When the reaction Ge-S + HF → Ge-F + H-S of one molecule with one Ge-S bond in amorphous GeS2 network (for the bond with the lowest-energy transition state found) is calculated with r2SCAN+rVV10 (remark: barely checked against measurements; a learned potential made the glass; probably about 0.2 eV too low, to judge by coupled cluster on molecules; the molecule may have easier ways to react; a higher saddle may lie on the way), the activation energy E_a from the lowest-energy pre-reaction state at the bond is 0.18 eV.
When the reaction N-H* + Hf(OiPr)4 → N-Hf(OiPr)3* + iPrOH (Hf(OiPr)4 = tetraisopropoxohafnium) at a full inhibitor layer of acetylacetone (enol) (bound by Hacac + NH2* → C5H7O2* + NH3; 3.4 per nm²) on a-Si3N4 slab terminated by NH2 (4.3 nm⁻²) and NH (4.3 nm⁻²) (lateral cell area: 1.16 nm²) is calculated with rev-vdW-DF2//r2SCAN+rVV10 (remark: not checked against measurements; crowded by its periodic images; from a constrained structure, not a true saddle; its edge-sharing tetrahedra may be unusually reactive; one patch of a glass that a learned potential made; the slab has a lower form), the activation energy from the adsorbed state is 5.67 eV.
When the reaction Si2H6(g) → Si2H5* + H* (dissociative adsorption) at the two atoms of the upper terrace's last dimer (bare Si and bare Si) on otherwise H-terminated Si(001)-(2×1) with rebonded SB steps (4.73 nm² slab cell) is calculated with RPBE//r2SCAN+rVV10 (remark: r2SCAN+rVV10 missed its lab check on barriers; a bare dimer is flat rather than buckled in some state), the activation barrier relative to the adsorbed state is -0.08 eV, the relative energy of the transition state (zero = separated reactants) is 0.23 eV, the reverse reaction barrier is 1.90 eV and the E_a,overall (largest energy increase from any state to a later one) is 0.31 eV.
We ran optB88-vdW//r2SCAN+rVV10 on the reaction NiCp2 → C10H9Ni* + H* (by C-H scission; NiCp2 = bis(cyclopentadienyl)nickel) on clean Ru(0001) (lateral cell area: 1.01 nm²) (remark: r2SCAN+rVV10 missed its lab check on barriers; crowded by its periodic images; the adsorbed molecule has a nearly broken bond) and found that its activation energy from the adsorbed state is 0.31 eV.
We ran rev-vdW-DF2//r2SCAN+rVV10 on the reaction Ta(NMe2)5 → Ta(NMe2)4* + NMe2* (with further changes of bonds; Ta(NMe2)5 = pentakis(dimethylamido)tantalum) on Cu2O(100) with 5.6 bridging OH per nm² (a model of copper's native oxide) (1.43 nm² cell) (remark: r2SCAN+rVV10 missed its lab check on barriers; the saddle may be that of another motion) and found that its activation energy from the adsorbed state is 0.60 eV and its ΔE_TS (vs. separated reactants) is -0.24 eV.
When the reaction N-H* + MoOCl4 → N-MoOCl3* + HCl on amorphous Si2N2O with 1.7 NH2, 3.4 OH and 3.4 NH per nm² (1.18 nm² cell) is calculated with rev-vdW-DF2//r2SCAN+rVV10 (remark: r2SCAN+rVV10 missed its lab check on barriers; a lower path may exist; its edge-sharing tetrahedra may be unusually reactive; its electronic state is in doubt; one patch of a glass that a learned potential made; other bonds change too; the slab has a lower form), the activation energy from the adsorbed state is 0.83 eV and the ΔE_TS (vs. separated reactants) is -0.13 eV.
We ran HSE06-D3(BJ)//r2SCAN+rVV10 on the reaction Si-H* + SiHCl3 → Si-Cl* + SiH2Cl2 on Si0.5Ge0.5(100)-(2×1), with one H on each dimer atom (1.22 nm² cell) (remark: r2SCAN+rVV10 missed its lab check on barriers; one random arrangement of the alloy) and found that its activation energy from the adsorbed state is 1.48 eV and its ΔE_TS (vs. separated reactants) is 1.00 eV.
We ran RPBE//r2SCAN+rVV10 on the reaction O-H* + Ru(EtCp)(NC4H4) → O-Ru(NC4H4)* + EtCpH (Ru(EtCp)(NC4H4) = (ethylcyclopentadienyl)(pyrrolyl)ruthenium) on H/O/TiN(111) with a full O layer on the next-layer N sites and an H:O ratio of 1:3, H sitting on O (lateral cell area: 0.93 nm²) (remark: r2SCAN+rVV10 missed its lab check on barriers; the path was followed in a higher electronic state) and found that its activation energy from the adsorbed state is 2.88 eV and its ΔE_TS (vs. separated reactants) is 2.82 eV.
We ran r2SCAN+rVV10 on the reaction P=O + H2O → P(OH)-OH of one molecule with one P=O bond in borophosphosilicate glass with three B and two P to 14 Si (modelled as Si28B6P4O75) (at one 1.45 Å bond picked as typical, with the attacked P bonded to O at 1.45, O at 1.57, O at 1.57 and O at 1.58 Å, and the double bond's O to P at 1.45 Å, the 1st of 2 such) (remark: barely checked against measurements; the glass is a bond-switching model; other bonds change too; probably about 0.2 eV too low, to judge by coupled cluster on molecules; includes the molecule's move from another atom, where it may react more easily) and found that its activation energy E_a from the lowest-energy pre-reaction state at the bond is 1.50 eV.
We ran HSE06-D3(BJ)//r2SCAN+rVV10 with a ωB97M-V cluster correction on the etch step (*O)3SiH + HCl(g) → (*O)3SiCl + H2(g) (HCl replacing H) on (101)-oriented α-cristobalite SiO2 with 4.9 single surface silanol groups per square nanometer (periodic slab with a lateral area of 1.63 nm²) (remark: r2SCAN+rVV10 missed its lab check on barriers) and found that its activation barrier relative to the adsorbed reactants is 1.93 eV, its transition state energy E_TS referenced to the free reactants is 1.44 eV and its E(TS) − E(adsorbed products) is 2.44 eV.
We ran RPBE//r2SCAN+rVV10 on the etch step (*Ge)3GeH + H2O(g) → (*Ge)2GeH(OH) + *GeH (H2O breaking the Ge-Ge back bond) on Ge(111), with one H on each top Ge atom (1.25 nm² cell) (remark: r2SCAN+rVV10 missed its lab check on barriers) and found that its activation barrier relative to the adsorbed reactants is 2.24 eV, its transition state energy E_TS referenced to the free reactants is 2.30 eV, its activation energy of the reverse reaction is 0.95 eV and its overall activation barrier ΔE‡ (largest uphill difference between any state and a subsequent one) is 2.30 eV.
When the reaction H* + H* → H2(g) (recombinative desorption) at two top atoms that surface each other across a trough (Al-H and N-H) on otherwise clean (10-10)-oriented AlN surface (1.23 nm² slab cell) is calculated with ωB97M-V//r2SCAN+rVV10 (remark: r2SCAN+rVV10 missed its lab check on barriers), the barrier height is 1.27 eV, the reverse activation barrier measured from the adsorbed final state is 0.12 eV and the overall kinetic barrier for reaction and desorption (largest cumulative climb between any state and a later one) is 1.41 eV.
We ran optB88-vdW//r2SCAN+rVV10 on the reaction O-H* + WF6 → O-WF5* + HF on a-Al2O3 with a surface OH coverage of 7.2 per nm² (lateral cell area: 1.11 nm²) (remark: r2SCAN+rVV10 missed its lab check on barriers; a higher saddle may lie on the way; includes a surface proton's move; one patch of a glass that a learned potential made; other bonds change too; the slab has a lower form) and found that its activation energy from the adsorbed state is 1.03 eV.
We ran r2SCAN+rVV10 on the reaction O-H* + Hf(OiPr)4 → O-Hf(OiPr)3* + iPrOH (first ligand exchange) on m-HfO2(-111) surface with mixed hydroxylation, 2.3 bridging and 2.3 terminal OH per nm² (1.31 nm² slab cell) (remark: this method missed its lab check on barriers) and found that its activation barrier relative to the adsorbed state is 0.63 eV, its relative energy of the transition state (zero = separated reactants) is -3.51 eV, its reverse activation barrier measured from the adsorbed final state is 0.07 eV and its overall kinetic barrier for reaction and desorption (largest cumulative climb between any state and a later one) is 0.88 eV.
We ran rev-vdW-DF2 on r2SCAN+rVV10 geometries on the reaction Al-O + HF → Al-F + H-O of one molecule with one Al-O bond in amorphous Al2SiO5 network (for a single site chosen for its low-energy transition state, bond length 1.72 Å, the Al under attack bound to 4 O and the departing O to 1 Si and 1 Al at 121° to that bond) (remark: barely checked against measurements; a learned potential made the glass; probably about 0.2 eV too low, to judge by coupled cluster on molecules; the search is unsure in glasses with a metal; next to no barrier is left with zero-point energy; the attacked bond doesn't fully break) and found that its activation energy E_a from the lowest-energy pre-reaction state at the bond is 0.02 eV.
When the reaction NH3(g) + CH3* → NH2* + CH4(g) (exchange with a surface group; the molecule's H atom bonds to the surface group's C atom, and the rest of the molecule stays on the surface) at a surface Sc atom next to Ga on GaN(0001) surface with spectator H adatoms away from the reaction site (θ(H) = 3/4, H adsorbed on a neighbouring Ga atom, in-plane cell area 1.05 nm²) is calculated with r2SCAN+rVV10 (remark: not checked against measurements), the activation barrier relative to the adsorbed state is 0.38 eV, the relative energy of the transition state (zero = separated reactants) is -1.66 eV and the reverse activation barrier measured from the adsorbed final state is 0.96 eV.
We ran rev-vdW-DF2//r2SCAN+rVV10 on the etch step *MoOF2 + *F → MoOF3(g) (the Mo is an adatom, and takes F from the terrace) on Mo(110) with 0.9 F per nm² on its terrace (1.12 nm² cell) (remark: not checked against measurements) and found that its activation energy barrier is 0.46 eV.
When the etch step CF3I(g) → CF3 (on 2 Mg and 1 O) + I (on 2 Mg) (CF3I breaking its C-I bond) on bare MgO(100) (1.41 nm² cell) is calculated with r2SCAN+rVV10 (remark: not checked against measurements; a lower path may exist), the activation barrier relative to the adsorbed reactants is 2.12 eV, the transition state energy E_TS referenced to the free reactants is 1.67 eV, the activation energy of the reverse reaction is 3.34 eV and the overall activation barrier ΔE‡ (largest uphill difference between any state and a subsequent one) is 2.12 eV.
When the reaction C2H5O* → C2H4 + O* + H* at a full inhibitor layer of ethanol (bound by EtOH + OH* → C2H5O* + H2O; 4.1 per nm²) on a-TiO2 with a surface OH coverage of 4.1 per nm² (lateral cell area: 1.46 nm²) is calculated with ωB97M-V//r2SCAN+rVV10 (remark: r2SCAN+rVV10 missed its lab check on layers' densities and losses; one patch of a glass that a learned potential made), the activation energy E_a is 1.75 eV, the energy change of reaction, with the products still adsorbed is 0.21 eV, the reaction energy including product desorption is 0.70 eV and the gaseous product desorption energy is 0.49 eV.
We ran RPBE//r2SCAN+rVV10 on the reaction SiH4(g) → SiH3* + H* (dissociative adsorption; SiH3 goes to the P atom and H to the Ge atom) at the two atoms of one dimer (bare Ge and bare P) on clean Ge(001)-(2×1) (2.56 nm² slab cell) (remark: r2SCAN+rVV10 missed its lab check on barriers) and found that its activation barrier relative to the adsorbed state is 0.41 eV, its relative energy of the transition state (zero = separated reactants) is 0.54 eV, its reverse reaction barrier is 1.29 eV and its E_a,overall (largest energy increase from any state to a later one) is 0.54 eV.
We ran optB88-vdW//r2SCAN+rVV10 on the reaction Ru(chd)(CO)3 → Ru(chd)(CO)2* + CO (Ru(chd)(CO)3 = tricarbonyl(1,3-cyclohexadiene)ruthenium) on hydroxylated monoclinic ZrO2(-111) with 4.5 bridging OH nm⁻² (lateral cell area: 1.33 nm²) (remark: r2SCAN+rVV10 missed its lab check on barriers) and found that its activation energy from the adsorbed state is 1.27 eV and its ΔE_TS (vs. separated reactants) is 0.37 eV.
We ran rev-vdW-DF2//r2SCAN+rVV10 on the reaction N2H4 → NH2* + NH2* (dissociative adsorption) on clean Ir(111) (1.02 nm² slab cell) (remark: r2SCAN+rVV10 missed its lab check on barriers) and found that its activation barrier relative to the adsorbed state is 0.25 eV, its relative energy of the transition state (zero = separated reactants) is -1.34 eV and its reverse reaction barrier is 0.35 eV.
We ran optB88-vdW//r2SCAN+rVV10 on the reaction Ru(acac)2(CO)2 → Ru(acac)2(CO)* + CO* (with further changes of bonds; Ru(acac)2(CO)2 = bis(acetylacetonato)dicarbonylruthenium) on bare C54-TiSi2(001) (1.57 nm² cell) (remark: r2SCAN+rVV10 missed its lab check on barriers; a lower path may exist; a lower, reacted state exists; includes a rearrangement of the surface; the adsorbed molecule has a nearly broken bond; the slab has a lower form) and found that its activation energy from the adsorbed state is 2.35 eV.
We ran rev-vdW-DF2//r2SCAN+rVV10 on the ligand transfer F* + Si(CH3)4 → CH3* + SiF(CH3)3, which hands CH3 to a top Al atom (originally bonded to 5 F) on α-AlF3(01-12) at its fivefold site (1.92 nm² cell) (remark: r2SCAN+rVV10 missed its lab check on barriers) and found that its activation barrier relative to the adsorbed state is 1.18 eV, its apparent activation barrier relative to the separated reactants is 0.44 eV, its reverse reaction barrier with the products still adsorbed is 0.84 eV and its overall barrier height with desorption, max(E_j − E_i) for state j after state i is 1.88 eV.
When the reaction EtOH → C2H5O* + H* (by C-H scission; EtOH = ethanol) on clean W(110) (lateral cell area: 1.13 nm²) is calculated with RPBE//r2SCAN+rVV10 (remark: r2SCAN+rVV10 missed its lab check on barriers), the activation energy from the adsorbed state is 0.94 eV and the ΔE_TS (vs. separated reactants) is 0.70 eV.
We ran rev-vdW-DF2//r2SCAN+rVV10 on the reaction SiHCl3(g) → SiHCl2* + Cl* (dissociative adsorption) at the two atoms of one dimer (bare Si and bare Si) on otherwise H-covered Si(001)-2×1, with one Sn atom just under the site (2.36 nm² cell) (remark: r2SCAN+rVV10 missed its lab check on barriers) and found that its activation barrier relative to the adsorbed state is 0.20 eV, its relative energy of the transition state (zero = separated reactants) is -0.19 eV, its reverse reaction barrier is 2.06 eV and its E_a,overall (largest energy increase from any state to a later one) is 0.20 eV.
When the reaction O-H* + HfCl4 → O-HfCl3* + HCl (first ligand exchange) on OH-terminated amorphous InGaZnO4 (6.9 OH/nm²) (1.16 nm² slab cell) is calculated with ωB97M-V//r2SCAN+rVV10 (remark: r2SCAN+rVV10 missed its lab check on barriers; a more strongly bound state lies off this path; one patch of a glass that a learned potential made), the activation barrier relative to the adsorbed state is 1.37 eV and the overall kinetic barrier for reaction and desorption (largest cumulative climb between any state and a later one) is 1.39 eV.
We ran rev-vdW-DF2 on r2SCAN+rVV10 geometries on the reaction Si-H + HF → Si-F + H2 of one molecule with one Si-H bond in a-SiC:H with 42 at.% H (modeled as Si40C44H60) (for the bond with the lowest-energy transition state found) (remark: barely checked against measurements; the glass is a bond-switching model; probably about 0.2 eV too low, to judge by coupled cluster on molecules) and found that its activation energy E_a from the lowest-energy pre-reaction state at the bond is 1.12 eV.